Na2In2GeSe6 (Cc, monoclinic) by r2SCAN+rVV10 -> heat of formation -0.82 eV atom⁻¹
Yb3H8 (P-31m, trigonal) by DFT-r2SCAN -> heat of formation -0.62 eV atom⁻¹
Sc4CNSe2 (P2/m, monoclinic) by DFT-r2SCAN -> heat of formation -1.66 eV atom⁻¹
Hf2WO4(PO4)2 (Pbcn) by DFT-r2SCAN -> heat of formation -2.93 eV atom⁻¹
SiH2Cl2 (Fdd2, orthorhombic) by r2SCAN+rVV10 -> heat of formation -0.76 eV atom⁻¹
V(PO4)F (vanadium fluorophosphate) (P-1, triclinic) by r2SCAN+U -> heat of formation -2.50 eV atom⁻¹
VP2H8Br6 (I4/m, tetragonal) by r2SCAN+rVV10 -> heat of formation -0.46 eV atom⁻¹
Ca2ZnSn (Amm2, orthorhombic) by DFT-r2SCAN -> heat of formation -0.52 eV atom⁻¹
Ca6Mg2Ir (Fm-3m, cubic) by DFT-r2SCAN -> heat of formation -0.12 eV atom⁻¹
V2Rh3Ir3 (P-6m2) by DFT-r2SCAN -> heat of formation -0.50 eV atom⁻¹
MnCrTe3 (R-3, rhombohedral) by r2SCAN+rVV10 -> heat of formation -0.44 eV atom⁻¹
C17H16AgClN2 (P-1, triclinic) by r2SCAN+rVV10 -> heat of formation -0.03 eV atom⁻¹
Cu3MnV4O14 (P1, triclinic) by r2SCAN+U -> heat of formation -1.93 eV atom⁻¹
Zr2Co3Ga (P63/mmc) by DFT-r2SCAN -> heat of formation -0.35 eV atom⁻¹
V8Mo (I4/mmm, tetragonal) by DFT-r2SCAN -> heat of formation -0.04 eV atom⁻¹
FeIn2Te3Se (P1, triclinic) by r2SCAN+rVV10 -> heat of formation -0.36 eV atom⁻¹
La3Pt4P4 (Immm, orthorhombic) by DFT-r2SCAN -> heat of formation -1.31 eV atom⁻¹
ordered Cd0.5Zn0.5O (Cm, monoclinic) by DFT-r2SCAN -> heat of formation -1.36 eV atom⁻¹
PaPdCu4 (F-43m, cubic) by DFT-r2SCAN -> heat of formation -0.27 eV atom⁻¹
RbK2TaSe4 (I-42m, tetragonal) by r2SCAN+rVV10 -> heat of formation -1.30 eV atom⁻¹
Rb2Sb4O11 (C2/m, monoclinic) by DFT-r2SCAN -> heat of formation -1.68 eV atom⁻¹
ordered Ba0.75Sr0.0625Ca0.1875 (P4/mmm, tetragonal) by DFT-r2SCAN -> heat of formation 0.01 eV atom⁻¹
In2Pa2S5 (Cmce, orthorhombic) by r2SCAN+rVV10 -> heat of formation -1.34 eV atom⁻¹
Sr2CaTe3 (P-3m1) by r2SCAN+rVV10 -> heat of formation -2.00 eV atom⁻¹
MgPd2In (Cmcm, orthorhombic) by DFT-r2SCAN -> heat of formation -0.69 eV atom⁻¹
Pt2In14Ga3O8F15 (R-3, rhombohedral) by DFT-r2SCAN -> heat of formation -2.10 eV atom⁻¹
C10H14N2O5 (P1, triclinic) by r2SCAN+rVV10 -> heat of formation -0.41 eV atom⁻¹
Ta2MnAl3 (P6_3/mmc, hexagonal) by DFT-r2SCAN -> heat of formation -0.36 eV atom⁻¹
ordered CoGa0.2Al0.8 (P4/mmm, tetragonal) by DFT-r2SCAN -> heat of formation -0.47 eV atom⁻¹
KCrSnSe4 (Pm) by r2SCAN+rVV10 -> heat of formation -0.87 eV atom⁻¹
Ba2MnNbO6 (I4/mmm, tetragonal) by r2SCAN+U -> heat of formation -3.01 eV atom⁻¹
Sr2CoCmO6 (P-1, triclinic) by r2SCAN+U -> heat of formation -2.51 eV atom⁻¹